surface-hydroxylated m-ZrO2(001) (7.5 OH_br/nm²), Zr atom (in C6H18N3Zr; bonded to 3 N, and to 3 O of the surface) of the adsorbed product of the step O-H* + Zr(NMe2)4 → O-Zr(NMe2)3* + HNMe2, θ = 0.93 nm⁻² by r²SCAN on r²SCAN+rVV10 geometries (remark: the product may have lower forms) => initial-state Bader charge of Zr (no core hole) 2.50 e, atoms-in-molecules (AIM) charge on Zr with the core vacancy present and its charge counted 2.46 e, screening electrons gained by the adsorbate with the core hole (Bader count, which overstates charge transfer) 0.32
zinc-blende ZnS, Al(Zn)–Na(Zn) complex, charge 0, atom: Al with 4 S at 2.22 to 2.29 Å, part of the defect by DFT (r2SCAN) => ground-state partial charge on aluminum from Bader analysis 2.28 e
a Si dangling bond (backed by three O) near the interface of SiO2 on Si0.75Ge0.25(001) strained to Si, 3.6 Å into the amorphous SiO2 from interface 2, total charge 0, reaction: Si-H + NH3 → Si-NH2 + H2 by DFT (r2SCAN) (remark: one path at one site in one model; the reactants have a lower arrangement; the products have a lower arrangement; not checked against measurements) => reaction energy -0.29 eV
freestanding anatase-phase (I41/amd) TiO2 nanosheet with (101) faces and 4 cation layers, p(2×1), both faces with 1 O replaced by 2 Cl apiece, per 39 Å² cell by LDA on r²SCAN+rVV10 geometries (remark: not checked against measurements; these methods wrongly put other TiO2 phases below rutile) => energy relative to the bulk rutile (P42/mnm) phase and free HCl and H2O at 0 K 74.9 meV per cation, energy of the parent bulk crystal relative to bulk rutile (P42/mnm) -35.8 meV per cation
amorphous In-Zn-O with In:Zn = 1:5, O atom (bonded to 1 In and 3 Zn; 3.12 Å from the defect) at an O vacancy holding one H (charge +1; as H on metal; the missing O was bonded to 2 In and 2 Zn; nearest metals Zn at 2.0 Å, Zn at 2.0 Å, In at 2.2 Å, In at 2.9 Å and Zn at 3.2 Å) by HSE06 on r²SCAN geometries (remark: such values missed their lab check; a learned potential made the glass) => NQCC C_Q for ¹⁷O 2.00 MHz
Ga dangling bond (backed by two As and one O) with Ge in place of the Ga near the interface of Al2O3 on cation-terminated In0.5Ga0.5As(001), In0.5Ga0.5As side of interface 2 with Al2O3 (lower In0.5Ga0.5As(001) face, cation-terminated), distance 0.3 Å by DFT (r2SCAN) (remark: one site in one model; one charge is only metastable; the defect moves or rebonds away from this site; the same calculation in HSE06 missed its lab check) => +2/+1 trap level above the In0.5Ga0.5As valence band edge -0.19 eV, +1/0 trap level above the In0.5Ga0.5As valence band edge -0.10 eV, 0/-2 trap level above the In0.5Ga0.5As valence band edge 1.15 eV, -1/-2 trap level above the In0.5Ga0.5As valence band edge 0.71 eV
monoclinic hafnium oxide in P21/c, S(O)–Cu(i) complex, charge +2, spin 1/2, on the O site with 3 Hf at a mean 2.08 Å, about C1 symmetry, nucleus: Hf with 7 O at 2.04 to 2.20 Å, 3.0 Å from the atom with the most spin by hybrid DFT (HSE06) => ∫(ρ↑ − ρ↓) dV over the atom's Voronoi cell -0.002 electrons, d-orbital spin population in the atom's PAW sphere -0.002 electrons
gas-phase dissociation PMe2(NEtMe) → PMe2 + NEtMe by ωB97M-V//ωB97X-D3(BJ) (remark: not checked against measurements) => bond dissociation energy at 0 K 2.97 eV
the reaction Si3H8* → SiH3SiH2* + SiH3* on Si-terminated Mo3Si(110) precovered with 3.0 CO per nm², 1.35 nm² cell by optB88-vdW//rev-vdW-DF2 (remark: not checked against measurements; it may split as it lands; an adsorbate has partly split) => ΔE_r (each adsorbed species calculated separately) -0.83 eV
substitutional Co on the Ni sublattice at the Σ7 (321)/[-111] STGB in CsCl-type NiAl, Ni substitutional site, 2.1 Å off the boundary plane, 1 solute/0.92 nm² by DFT (r2SCAN) (remark: not checked against measurements) => segregation energy from substitutional solution in the NiAl bulk (negative when the solute is bound) 0.05 eV
C adatom on Ir(111) precovered with 3.9 N atoms per nm², slab cell with a surface area of 1.03 nm² by optB88-vdW//rev-vdW-DF2 (remark: the same calculation in rev-vdW-DF2 missed its lab check on clean surfaces) => formation energy with CH4(g) and H2(g) as reference states 2.07 eV, adsorption energy penalty vs. the clean surface (positive = weaker binding) 0.61 eV
α-cristobalite SiO2(101) slab bearing 4.9 single silanols (≡Si-OH) per square nanometer of surface, band of the bend of OH bonded to Si (mixed with the Si-O stretch of OH bonded to Si; motion of the slab's own bonds; 4 modes per cell) at the reacting site before the step O-H* + RuCpEt(CO)2 → O-Ru(C5H5)(CO)2* + C2H6, 1.6 nm² per periodic cell by r²SCAN+rVV10 (remark: not checked against measurements) => IR intensity per cell with the field normal to the surface 6.4 km/mol